When AlY3Si5 in P-62m is calculated with DFT-PBEsol, the formation enthalpy is -0.63 eV atom⁻¹. When a (111)-oriented surface of IrMo3 in Pm-3n is calculated with DFT-PBEsol, the WF is 4.37 eV.